Simulation summary

Calculations on the reaction between adsorbed Al(CH3CH(CH2)CH3)3F and adsorbed TaF4 that yields adsorbed Al(CH3CH(CH2)CH3)2F and adsorbed Ta(CH3CH(CH2)CH3)F4 on the Al-terminated (110) surface of Al3Ta with RPBE//rev-vdW-DF2 (remark: the barrier may be too low, as DFT didn't follow the whole path) yield an activation energy relative to the separately adsorbed reactants of 1.51 eV. Calculations on the surface reaction H2O(ads) + O(ads) → 2 OH(ads) on Co/Si-terminated CoSi2(110) with optB88-vdW//rev-vdW-DF2 (remark: the same calculation in rev-vdW-DF2 missed its lab check) yield an activation energy relative to the separately adsorbed reactants of 0.16 eV. With rev-vdW-DF2, we obtain for the reaction of adsorbed Al(CH3)3Cl with adsorbed RhCl2 to form adsorbed Al(CH3)2Cl and Rh(CH3)Cl2 on Rh(111) (remark: this method missed its lab check; a pose with a barely broken bond is lower; only an estimate, as no saddle converged; further bonds break past the saddle) an activation energy relative to the separately adsorbed reactants of 0.16 eV. With rev-vdW-DF2, we obtain for the reaction CHCHC(CHC)CHCH* + O* → CHCHC(CHC)CHC* + OH* on Co(0001) (remark: this method missed its lab check) an activation energy relative to the separately adsorbed reactants of 1.27 eV. Calculations on the reaction Si2H6* + I* → SiH3SiH2* + HI* on Si-terminated TaSi2(10-12) precovered with 6.5 I per nm² (A = 1.53 nm²) with rev-vdW-DF2 (remark: this method missed its lab check on clean surfaces' barriers; the surface itself rearranges; an adsorbed state may be short-lived; the barrier may be too high, as the path starts above the reactants' lowest state; the layer rearranges into a higher form than its reference, and a lower one may exist; the search may have missed a lower arrangement of the layer; only an estimate, as no saddle converged) yield an activation energy relative to the separately adsorbed reactants of 2.73 eV and a transition-state energy relative to the separately adsorbed products of 1.93 eV. With r2SCAN+rVV10//rev-vdW-DF2, we obtain for the elementary step Si3H8(ads) + Br(ads) → SiH3SiH2SiH2(ads) + HBr(ads) on the Si-terminated (10-12) surface of NbSi2 (remark: the same calculation in rev-vdW-DF2 missed its lab check; only an estimate, as no saddle converged) an activation energy relative to the separately adsorbed reactants of 1.73 eV. Calculations on the elementary step CHCHCHCHCH* + O* → CHCHCHCHC* + OH* on Ir(111) with RPBE//rev-vdW-DF2 yield an activation energy relative to the separately adsorbed reactants of 1.40 eV. Calculations on the elementary step C2H4* + O* → CH2CH* + OH* on Mo(321) with rev-vdW-DF2 (remark: this method missed its lab check) yield an activation energy relative to the separately adsorbed reactants of 1.28 eV.